Simulation summary

AgSc2AsTe2 (R-3m) by r2SCAN+rVV10, Reuss's bound at 300 K => r2SCAN+rVV10 bulk modulus (Reuss average) at 300 K 65.4 GPa